First-principles data

| Crystal | Symmetry | Case | Method | Remark | Result |
|---|---|---|---|---|---|
| ZrCp(NMe2)3 adsorbed on Si0.5Ge0.5(100), with OH on each dimer's Si and H on its Ge, on alternate sides of the row | - | coverage 0.82 per nm², reacted: ZrC11H24N3 (with H from the surface, on O) | ωB97M-V//r2SCAN+rVV10 | not checked against measurements; one random arrangement of the alloy; other products may be lower | energy change on reactive adsorption of the gas-phase molecule (negative if exothermic) -2.46 eV |
| Ru/o-Hf₀.₅Zr₀.₅O₂/Ru stack in short circuit ((111)-oriented Pca2_1 film, (0001)-oriented metal) | - | thickness 6 cation planes, ordered alloy, hcp Ru electrodes strained onto the film, abrupt single-domain, P with respect to cubic fluorite, top interface with its first electrode layer replaced by Ta, P directed away from the top | r2SCAN+rVV10 | not checked against measurements; an electrode reconstructed | shift of the top interface's electron barrier from the unmodified interface's -0.55 eV |
| wurtzite zinc oxide | P6₃mc, No. 186 | Si dopant on a Zn site complexed with a Na dopant on a Zn site, lowest-energy structure taken separately for each charge | hybrid DFT (HSE06) | not checked against measurements | lowest principal elastic dipole moment at charge +1 and EF = Ev (positive sign: defect expands the lattice) 1.1 eV; P2 (principal elastic dipole components ordered P1 ≤ P2 ≤ P3, positive = expansive), q = +1, EF = E_VBM 2.9 eV; largest principal elastic dipole component, q = +1, Fermi level referenced to and set at the VBM (positive sign for lattice dilation) 5.1 eV |
| o-phase Hf₀.₅Zr₀.₅O₂ MIM stack (TiN(111) electrodes, O excess of 5.6 atoms nm⁻²) | - | Ti atom (bonded to 1 H at 2.04 Å, 3 N at 2.07 to 2.10 Å and 2 O at 2.16 to 2.38 Å; bonded to the added H; in the electrode's outer plane that the polarization points away from) at H on O's site (1.2 Å outside the electrode's outer plane that the polarization points away from) in a stack | r2SCAN ΔSCF | atoms' shifts narrowly missed their lab check; one small model of the interface; the oxide has a head-to-head domain wall | Ti 2p3/2 XPS peak position in binding energy (EF = 0, calibrated to one measured peak) 454.71 eV; Ti 2p binding energy shift with respect to the average peak position within the electrode without the defect -0.45 eV |
| adsorbed CO₂ on the aluminum-terminated (100) surface of RuAl already bearing 11.2 CO per square nanometer | - | slab cell with a surface area of 1.07 nm² | optB88-vdW//rev-vdW-DF2 | the same calculation in rev-vdW-DF2 missed its lab check on clean surfaces; an adsorbed state may be short-lived; it binds differently on the clean surface | change in adsorption energy relative to the clean surface (positive = weaker binding) 1.51 eV |
| perovskite CaTiO3 with 4 Na for Ca and 4 Ta for Ti in 8 formula units | - | one quasi-random cell, stress-free, space group P1 | r2SCAN+rVV10 | not checked against measurements | effective CN of Na atoms 7.7; greatest distance of any Na atom from its ideal site 0.25 Å; ⟨Ti–X⟩ bond length 1.949 Å; d_min of Ti bonds 1.820 Å; effective CN of Ti atoms 5.7; greatest distance of any Ti atom from its ideal site 0.15 Å |
| ScCp3 adsorbed on Sc/Si-terminated ScSi(010) (axes c < a < b) | - | - | r2SCAN+rVV10//rev-vdW-DF2 | the same calculation in rev-vdW-DF2 missed its lab check on binding energies; an adsorbate's ring lies on the surface, and has nearly left its metal | Gibbs adsorption energy within the harmonic approximation at 200 °C and 10 Pa -0.62 eV; Gibbs adsorption energy within the harmonic approximation at 300 °C and 10 Pa -0.33 eV; Gibbs adsorption energy within the harmonic approximation at 400 °C and 10 Pa -0.05 eV |
| CH2CHNCCH2 adsorbed on Co/Si-terminated CoSi2(110) | - | - | optB88-vdW//rev-vdW-DF2 | the same calculation in rev-vdW-DF2 missed its lab check on binding energies; the surface itself rearranges | Gibbs adsorption energy within the harmonic approximation at 200 °C and 10 Pa -1.34 eV; Gibbs adsorption energy within the harmonic approximation at 300 °C and 10 Pa -1.01 eV; Gibbs adsorption energy within the harmonic approximation at 400 °C and 10 Pa -0.67 eV |